DFT results

- GaAs (space group F4̄3m), ordered alloy with cadmium at a site fraction x = 1/8 on the gallium sublattice, neutral Ga₇CdAs₈ supercell, space group F4̄3m, uniaxial tension along [111], all other stress components relaxed: DFT-r2SCAN bond distance r_Ga–As (bond with the largest elongation, ε_tensile = 12.5%) 2.773 Å, bond distance r_Ga–As (bond with the largest elongation, ε_tensile = 15%) 2.897 Å, bond distance r_Ga–As (bond with the largest elongation, ε_tensile = 16.2%) 2.984 Å, bond distance r_Ga–As (bond with the largest elongation, ε_tensile = 17.5%) 3.351 Å